Computed values

Rb2LiIrH6 (P-3m1), (11-20) slab, 11.8 Å film
functional: LDA
valence band maximum below the vacuum level: 4.13 eV

AgNCO (P2_1/m), two-dimensional crystal, 3 layers
functional: GAM
valence band maximum below the vacuum level: 7.46 eV